Computed values

[r2SCAN+rVV10] Pd2AgAu [P2/m] (remark: doubtful: it includes the strain energy of another functional's geometry): mixing energy relative to PdAg and PdAu in the R-3m structure = -19.35 meV atom⁻¹